Simulation summary

Formula	Symmetry	Method	Mean atomic volume [Å³/atom]
ordered PdAl0.5Ga0.5	P4/mmm	HSE12	14.3